First-principles data

ordered Hf0.5Zr0.5O2 [Pc], gallium dopant on a hafnium site (Ga_Hf), net spin 2 μB at charge +1 and 1 μB at charge 0, in a metastable form at charge +1
functional: HISS
remark: the same atoms are lower as another defect; the host also self-traps holes; such values missed their lab check
vertical photoionization energy (hole release from charge +1): 2.40 eV

amorphous indium gallium zinc oxide with an atomic ratio of In:Ga:Zn = 1:1:4, O atom (neighbours Ga at 1.83 Å (which has 4 O), Ga at 1.85 Å (3 O), Zn at 1.97 Å (4 O); 2.92 Å from the defect) at an O vacancy (charge +1; the missing O was bonded to 1 In, 1 Ga and 2 Zn; nearest metals Ga at 1.8 Å, Zn at 2.0 Å, In at 2.5 Å, Zn at 2.6 Å and Ga at 3.2 Å)
functional: r2SCAN
remark: a learned potential made the glass; this form is never the stable one in HSE06
net s spin on the atom (in its PAW sphere): 0.003 electrons
net p spin on the atom (in its PAW sphere): 0.057 electrons

perovskite SrTiO3 with 4 Sr replaced by Ca in a supercell of 8 formula units, one quasi-random cell, (001) film at +3% biaxial strain, space group Pm, pseudocubic axes a ≤ b
functional: r2SCAN+rVV10
remark: this method missed its lab check; the perovskite cell's tilts and polarity may come from its cation order; for one orientation of the dopants; the cell is polar, so this may be a frozen ferroelectric's response; r2SCAN+rVV10 missed a lab check of how strain shifts anatase's soft mode; omits the quantum motion that keeps real SrTiO3 non-polar
soft-mode frequency along a: 169 cm-1
soft-mode frequency along b: 72 cm-1
soft-mode frequency along c: 258 cm-1
soft-mode share of the ionic permittivity along a: 0.13
soft-mode share of the ionic permittivity along b: 0.36
soft-mode share of the ionic permittivity along c: 0.46

bilayer of a-SiO2 on top of a-InGaZnO4, In atom (bonded to 6 O at 2.01 to 2.45 Å; 0.7 Å into the amorphous SiO2 from the interface) in a stack
functional: HSE06 ΔSCF
remark: atoms' shifts narrowly missed their lab check; one small model of the interface; includes this model's interface dipole
core-level In 3d binding-energy shift (relative to the mean line inside the amorphous InGaZnO4): 1.09 eV

In in place of one Co atom 1.9 Å below the ferromagnetic Co(0001) surface
functional: rev-vdW-DF2
height of In above the clean surface's top atoms: -1.90 Å
displacement of In from the lattice site: 0.04 Å
distance from In to the nearest Co: 2.55 Å
Bader charge of In: 0.36 e
change in the slab's magnetic moment: -3.0 μB
largest displacement of a host atom: 0.21 Å

gas-phase reaction Sn(NH2)2(NMe2)2 → Sn(NH2)2(NMe2) + NMe2
functional: a collision-limit estimate on r2SCAN-D4//PBE0-D3(BJ)
remark: not checked against measurements
log10 of an upper bound on the high-pressure rate constant in s⁻¹ (200 °C): -1.2
log10 of an upper bound on the high-pressure rate constant in s⁻¹ (300 °C): 2.5
log10 of an upper bound on the high-pressure rate constant in s⁻¹ (400 °C): 5.1

polar orthorhombic (Pca21) HfO2 with Sc on 6.25% of the cation sites and F on 3.12% of the anion sites, stress-free, one quasi-random Hf30Sc2O62F2 cell, uniform polarization reversal with the polar and spacer layers swapping roles
functional: HSE06 on r2SCAN+rVV10 geometries
remark: another path to the same state is lower
calculated band gap (at the transition state): 6.7 eV

a-InZnO (In:Zn = 1:2), In atom (bonded to 5 O; to 6 O without the defect; 2.59 Å from the defect) at an O vacancy (charge 0; the missing O was bonded to 2 In and 2 Zn; nearest metals In at 1.5 Å, Zn at 1.9 Å, In at 2.6 Å, Zn at 3.0 Å and Zn at 3.0 Å)
functional: HSE06 on r2SCAN geometries
remark: such values missed their lab check, which had only other elements; a learned potential made the glass
quadrupole coupling C_Q of ¹¹⁵In: -277 MHz